Calculated properties

## AgCd2GaSe4 (I-42m, #121)
HSE06 hybrid DFT results
E_form: -0.7 eV atom⁻¹

## CoFe (Pm-3m)
MS-PBEl results
average DOS within approximately ±0.4 eV of the Fermi level: 0.551 states/eV per atom
spin polarisation near the Fermi level: -51.35 %
largest atomic spin magnetic moment: 2.882 μ_B
lab value: ordered moment = 2.9 μB (for Fe)